Li2Si2O3Se2 [P2] by r²SCAN => ρ 2.72 g/cc, formation energy with respect to competing phases 62 meV atom⁻¹, E_coh 4.94 eV atom⁻¹